Calculated properties

Task: estimate the MACE-MPA-0 (machine-learned potential) result for Mg4VN4 [#215] (remark: without LO-TO splitting).
Answer: highest-frequency Γ mode without LO–TO splitting 578 cm⁻¹

Task: estimate the DFT-PBEsol result for Ca3MgO4 [P4/mmm].
Answer: arithmetic mean of the Voigt and Reuss shear moduli 84.13 GPa, E_VRH 204.6 GPa, second-order elastic constant C11 229.7 GPa, second-order elastic constant C12 65.65 GPa and second-order elastic constant C13 63.24 GPa

Task: estimate the DFT (r2SCAN) result for LaFeAl2O6 [#123] (remark: not the ground state).
Answer: mean density of states in a window of roughly ±0.2 eV centred on E_F 0.100 states/eV per atom, spin polarisation in the vicinity of the Fermi level -99.47 % and largest local magnetic moment (spin contribution) 3.953 Bohr magnetons

Task: estimate the MEAM (force field) result for CoCu [#187].
Answer: lowest optical phonon frequency at Γ (imaginary shown as negative) 128.6 cm⁻¹

Q: What does GFN1-xTB (tight binding) give for GeSi3C3Sn [#156] (biaxially strained by -1.2% in the (11-20) plane)?
A: The volume per atom is 13.8 Å3/atom.

Q: What does DFT-PBE give for LaAgGe2O6 [#123] (at a pressure of 8 GPa)?
A: The unit-cell edge length a is 3.756 angstrom, the c-axis length is 7.710 angstrom, the crystal density is 7.452 g/cm^3, the mean nearest-neighbor separation is 2.033 angstrom and the mean distance between the germanium site and the 6 closest atoms is 1.905 angstrom.

Task: estimate the DFT-PBE result for CoNiGeSi [#4] (biaxially strained by -1% in the (001) plane).
Answer: unit-cell edge length a 4.534 angstrom, lattice constant b 4.513 angstrom, c-axis length 4.643 angstrom, crystal density 7.634 g/cm^3, mean nearest-neighbor separation 2.363 angstrom and smallest first-neighbour distance of germanium 2.395 angstrom

Task: estimate the DFT (LDA) result for Al3B5N8 [#25] (at a pressure of 1 GPa).
Answer: average electron effective mass 0.75 mₑ

Q: What does PBE+D3(BJ) give for Al2TeSe [R3m]?
A: The average electron effective mass is 0.36 mₑ.

Task: estimate the DFT (LDA) result for a two-dimensional crystal of FeBr2 (biaxial in-plane strain ε = +1%).
Answer: WF 5.27 eV

When unstrained RbBr (NaCl structure, Fm-3m) is measured, the band gap is 7.2 eV.
Q: What does PBEsol+D3(BJ) give for RbBr [Pm-3m] (+1% biaxial strain in the (001) plane)?
A: The calculated E_g is 4.17 eV.

Experiment gives ZrO2 (phase not stated) a band gap of 5.8 eV (gate oxide).
Task: estimate the PBE0@PBE result for ZrO2 [Pbcn].
Answer: calculated E_g 6.55 eV